r²SCAN predicts that Sc2Zr2Fe2SiGe3 (Cm) has an enthalpy of formation of -0.68 eV atom⁻¹.
r²SCAN+D3(BJ)-ATM gives nitrogen incorporated on the sulfur sublattice in HfSTe (#11) (1 out of 8) a substitution energy of 0.74 eV.
r²SCAN predicts that a (010)-oriented surface of InGaTe3 (#14) (t_film = 8.1 Å) has an ionization energy of 5.59 eV.
TM predicts that cobalt incorporated on the nickel sublattice in Sc3Ni2Ga (#123) (1 out of 8) has an electronic density of states near the Fermi level (within about 0.4 eV) of 0.664 states/eV per atom.
PBEsol gives a neutral manganese monovacancy in Na3Mn2SbO6 (#12) (48-atom cell, chemical potentials of the pure elements) a defect formation energy of 0.43 eV.
BEEF-vdW gives Ta substituting for V in AlB2-type VB2 (P6/mmm) (1 in 8) a substitution energy of 0.45 eV.
rVV10 predicts that a neutral astatine monovacancy in LaSAt (#166) (24-atom cell, chemical potentials of the pure elements) has a defect formation energy of 3.26 eV.
LDA predicts that a two-dimensional structure of W2ReS4Se2 (#8) (layer number N = 1) has an electronic density of states near the Fermi level (within about 0.2 eV) of 0.605 states/eV per atom.
PBEsol gives the (010) surface of In3Al2P5 (C2/m) (7.5 Å film) a workfunction of 4.81 eV.
HSE06 gives Ca7PbO4Po4 (#121) an enthalpy of formation of -2.04 eV atom⁻¹.
HSE06 predicts that a (110)-oriented surface of Mg4Pt5Cu (#123) (t_film = 8.3 Å) has a computed band-gap energy of 0.00 eV.
PBEsol+SOC gives Ti2CrGa2 (#127) an electronic density of states near the Fermi level (within about 0.4 eV) of 0.877 states/eV per atom, a highest spin magnetic moment among all atomic sites of 2.159 μ_B and a max. abs. orbital moment on a single atom of 0.017 μ_B.